an independent-particle absorption spectrum (r2SCAN, shifted to HSE06's gap) predicts that Na4Ga3Ge3O12(OH) (R3c) (gap: HSE06, wavelength: 589, thickness: 500) has a computed offset of the absorption edge above Eg of 0.24 eV, a real refractive index (589 nm) of 1.58 and a double refraction for 589 nm light of 0.001.

an independent-particle absorption spectrum (r2SCAN+rVV10, shifted to HSE06's gap) gives Be3ReO2(OH)N2 (Pm) (gap: HSE06, wavelength: 589, thickness: 500) a computed offset of the absorption edge above Eg of 1.08 eV, a real refractive index (589 nm) of 2.54 and a double refraction for 589 nm light of 0.457.

an independent-particle absorption spectrum (r2SCAN, shifted to HSE06's gap) predicts that rhombohedral NdZnAsO (R3̄m) (gap: HSE06, wavelength: 589, thickness: 500) (remark: 4f levels left out) has a computed offset of the absorption edge above Eg of 0.89 eV, a real refractive index (589 nm) of 3.22 and a double refraction for 589 nm light of 0.038.

DFT (r2SCAN) predicts that hexagonal WN₂ (P6₄22) (gap: own, wavelength: 1000, thickness: 500) has a computed offset of the absorption edge above Eg of 0.25 eV, a computed Kane energy at the minimum direct band gap of 1.06 eV, a real refractive index (1000 nm) of 3.02 and a double refraction for 1000 nm light of 0.164.